Computed values

With PBEsol on r2SCAN geometries, we obtain for Ru on Cu's site at the intrinsic stacking fault on (111) in Cu (Fm-3m) (remark: not checked against measurements) a segregation energy (on the site nearest the fault plane, negative if bound) of 0.038 eV and a segregation energy (on the lowest site near the fault, negative if bound) of -0.015 eV.

Calculations on the complex formed by a C-on-O substitution and a vacancy on the O sublattice (C_O–V_O) in ferroelectric orthorhombic hafnium oxide (charge -1, spin 1/2, on the O site with 3 Hf at a mean 2.10 Å and the O site with 4 Hf at a mean 2.18 Å, about C1 symmetry, nucleus: Hf with 5 O at 2.09 to 2.22 Å and 1 C at 2.10 Å, 3.91 Å from the atom with the most spin) with r2SCAN on HSE06 geometries (remark: hardly checked against measurements for such a metal; this charge is never the stable one; the electron may be partly the host's own; the orbital term is left out, and may be large; the isotropic part lacks core polarization) yield an isotropic ¹⁷⁷Hf hyperfine coupling a of 26.7 MHz and an axial ¹⁷⁷Hf hyperfine coupling b (A∥ = a + 2b) of 5.14 MHz.

Calculations on a metal with a share of the trapped electrons at interstitial H (charge -1; with two electrons trapped on metals) in non-crystalline In-Zn oxide of metal composition In:Zn = 2:1 with LAK ΔSCF on r2SCAN geometries (remark: not checked against measurements; a learned potential made the glass; most sites may ionize in a larger cell; some sites aren't minima in HSE06; most sites include a lasting rearrangement of the glass; most sites are probably less stable than at charge +1) yield a scatter (1σ) of the core-level In 3d binding-energy shift (over 13 sites where that is In) of 0.22 eV.

Calculations on the reaction Cu* + 2 Cl* + 2 NMe3(g) → Cu vacancy + CuCl2(NMe3)2(g) at a top Cu atom (originally bonded to 4 Cl) on CuCl2 (001) (simulation cell with a 1.67 nm² cross-section parallel to the surface) with RPBE//r2SCAN+rVV10 (remark: not checked against measurements; a lower magnetic state may exist; its electronic state is in doubt) yield an overall reaction energy per atom removed of 0.22 eV.

With PBEsol on rescaled r2SCAN geometries (VASP), we obtain for Ru-site Rh at the (111) ISF in Ru (ruthenium) (Fm-3m) (ΔE = E(site) − E(bulk site)) (remark: not checked against measurements) a site energy (1.1 Å from the fault's middle, in hexagonal stacking) of 0.201 eV, a site energy (3.2 Å from the fault's middle, in cubic stacking) of 0.044 eV and a site energy (5.4 Å from the fault's middle, in cubic stacking) of -0.019 eV.

Calculations on a (11-20)-cut slab of B4 (wurtzite, P63mc) AlN with 10 cationic layers and vacuum on both sides (H2O coverage of 3 per 27 Å² on each side) with r2SCAN+rVV10 (remark: not checked against measurements) yield a surface stress along the cell's 4.97 Å edge (positive if tensile) of 0.30 N/m, a surface stress perpendicular to the cell's 4.97 Å edge (positive if tensile) of -0.37 N/m and a magnitude of the shear surface stress along the cell's 4.97 Å edge of 0.62 N/m.

With ωB97M-V/SMD//B3LYP-D4, we obtain for the third transition state in the aqueous cleavage of the B-O bond of B(OH)2-OSi(OH)3 (a cluster model of borosilicate glass) by NH3 (3 further explicit waters, etchant at 1 mol/L, associative path; at this point: B-O breaks) a B-O Wiberg bond order (bond to the leaving group) of 0.29, an intrinsic atomic orbital charge on the central B of 0.93 e and an intrinsic atomic orbital charge on the leaving O of -0.81 e.

Calculations on the gas-phase reaction LaH3 + H2O → LaH2(OH) + H2 with CCSD(T)//PBE0-D3(BJ) (remark: not checked against measurements; the reactants first form a complex; the barrier from the reactants' complex may be much higher) yield an activation enthalpy at 298 K (one step, from separated reactants) of -91.9 kJ/mol.

Calculations on beryllium- and tin-codoped wurtzite AlN, with 8.33% and 8.33% of cation sites occupied, respectively (zero pressure, one Al40Be4Sn4N48 SQS) with GGA-PBEsol yield a longitudinal sound speed along c at open circuit of 9.82 km/s.

Calculations on an In atom (bonded to 4 O; to 5 O without the defect; 2.51 Å from the defect) at an O vacancy holding one H (charge +1; as H on metal; the missing O was bonded to 3 In and 1 Ga; nearest metals Ga at 1.9 Å, In at 2.5 Å, In at 2.5 Å, In at 2.6 Å and Ga at 3.3 Å) in amorphous InGaZnO4 of low density (5.53 g/cm³) with r²SCAN (remark: such values missed their lab check, which had only other elements; a learned potential made the glass) yield a quadrupole coupling C_Q of ¹¹⁵In of 199 MHz and a field-gradient asymmetry η of 0.85.

Calculations on the gas-phase dissociative electron attachment e⁻ + dmp → (CH3)2NCH2CHCH2 + H⁻ (parent molecule: 3-dimethylaminopropyl radical) with B2GP-PLYP-D3(BJ)//ωB97X-D3(BJ) (remark: not checked against measurements) yield a thermochemical threshold energy at 0 K of 0.86 eV.

Calculations on CHCC_ads on cobalt (0001) with rev-vdW-DF2 (remark: this method missed its lab check) yield a formation energy (against CH4(g) and H2(g)) of 4.25 eV.

With GGA-PBEsol, we obtain for a 6-atom Pd cluster on α-cristobalite SiO2(101) with 4.9 single silanols per nm² (lowest form found, unreacted with the surface) (remark: the same calculation in r2SCAN+rVV10 missed its lab check; may include a change of the surface itself; rests on an intact structure that is metastable against reacting with the surface) an energy to split into adsorbed clusters of 3 and 3 atoms of 3.07 eV.

Calculations on a Mo-on-B substitution (Mo_B) in c-boron phosphide (-1 charge state, excluding phonon scattering by free carriers) with HSE06 (partly with r2SCAN force constants) + T-matrix and Boltzmann transport (remark: the same calculation in r2SCAN missed its lab check on dopants that give free carriers; from a small supercell, whose images affect the defect strongly) yield a lattice thermal conductivity at 300 K (1e17 defects/cm³) of 527 W/(m K), a lattice thermal conductivity at 300 K (1e18 defects/cm³) of 482 W/(m K), a lattice thermal conductivity at 300 K (1e19 defects/cm³) of 340 W/(m K), a lattice thermal conductivity at 300 K (1e20 defects/cm³) of 145 W/(m K) and a lattice thermal conductivity at 300 K (1e21 defects/cm³) of 44.4 W/(m K).

Calculations on a Zn atom (bonded to 4 O; 3.70 Å from the defect) at an O vacancy holding two H (charge +2; as one H on metal and a hydroxyl; the missing O was bonded to 2 Ga and 1 Zn; nearest metals Ga at 1.4 Å, Zn at 1.9 Å, Ga at 2.3 Å, Zn at 3.6 Å and Zn at 3.6 Å) in non-crystalline Ga-Zn oxide of metal composition Ga:Zn = 1:5 with r²SCAN (remark: such values missed their lab check; a learned potential made the glass; includes a lasting rearrangement of the glass) yield a quadrupole coupling C_Q of ⁶⁷Zn of 27.9 MHz and a field-gradient asymmetry η of 0.53.

With HSE, we obtain for a Si dangling bond (backed by three O) with added SH near the interface of SiO2 on Si(001) (depth in a-SiO2 = 3.1 Å, relative to interface 1) (remark: one site in one model; the site was built around H, so may be tight; a lower structure may be missing; not checked against measurements) a passivation reaction energy (negative if exothermic) exchanging atoms with orthorhombic S8 and H2 molecules (Fermi level at mid-gap of Si) of -2.77 eV and a passivation reaction energy (negative if exothermic) from H2S, releasing 1/2 H2 (Fermi level at mid-gap of Si) of -2.34 eV.

With PBE0-D3(BJ)//ωB97X-D3(BJ), we obtain for the dipolar dissociation (DD) channel e⁻ + IrO(OH)2 → O⁻ + [Ir(OH)2]⁺ + e⁻ (gas phase) (remark: not checked against measurements; includes a large, rough spin-orbit shift) a thermochemical threshold energy at 0 K of 12.06 eV.

Calculations on dissociative electron attachment to gas-phase SiOCl(OH) producing SiOCl⁻ and OH with r2SCAN-D4//ωB97X-D3(BJ) (remark: not checked against measurements) yield a thermochemical threshold energy at 0 K of 2.12 eV.

Calculations on the reaction Mo((CH3)3CN)* → Mo* + (CH3)3CN* on Mo(111) with harmonic transition-state theory on r2SCAN+rVV10//rev-vdW-DF2 (remark: the same calculation in rev-vdW-DF2 missed its lab check on barriers) yield a log10 of the forward rate constant in s⁻¹ (200 °C) of 2.9, a log10 of the forward rate constant in s⁻¹ (300 °C) of 4.6, a log10 of the forward rate constant in s⁻¹ (400 °C) of 5.8 and a log10 of the backward rate constant in s⁻¹ (300 °C, per site at unit coverages) of 7.2.

Calculations on the gas-phase reaction Mg(tBu)2 → Mg(tBu) + tBu with r2SCAN-D4//PBE0-D3(BJ) (remark: not checked against measurements) yield a bond dissociation enthalpy at 298 K of 153.3 kJ/mol.

Calculations on a Zn atom (bonded to 4 O; 3.68 Å from the defect) at interstitial H (charge +1; as a hydroxyl; nearest metals Zn at 2.4 Å, Ga at 2.5 Å, Zn at 2.6 Å, Zn at 2.8 Å and Zn at 2.9 Å) in amorphous In-Ga-Zn oxide (In:Ga:Zn = 1:3:6) with r²SCAN (remark: not checked against measurements; a learned potential made the glass; without the cell's charged background, about 0.2 eV higher per unit of positive charge; with the core hole its sign may differ) yield an initial-state Zn 1s binding-energy shift (relative to its element's mean in the defect-free film) of 0.24 eV and an initial-state Zn 1s binding-energy shift (relative to the same atom without the defect) of 0.12 eV.

With r²SCAN, we obtain for Al substituting for Ni at the coincidence interface of NiAl(110) with O-terminated α-quartz SiO2(0001) (substituting on the most open Ni site, one antisite atom per 1.74 nm², matched at 15:8 surface cells, rotated by 30°, SiO2 strained by 2.9% and 0.8%) (remark: not checked against measurements; an idealized interface, with no sites tried inside the SiO2; the partner has distorted) a segregation energy from a substitutional site in bulk NiAl (negative if bound) of -1.36 eV.

With optB88-vdW//rev-vdW-DF2, we obtain for AlH(N(CH3)2) on CoAl(110), mixed Al/Co termination (remark: the same calculation in rev-vdW-DF2 missed its lab check) a formation energy (against Al(s), CH4(g), NH3(g) and H2(g)) of -0.71 eV.

With PBEsol on r2SCAN geometries, we obtain for the (111) superlattice extrinsic stacking fault in Cu3Pd (Pm-3m) (1/3[-1-12] shear on each of two adjacent planes) (remark: the same calculation in r2SCAN missed its lab check) a fault energy of 20.7 mJ/m².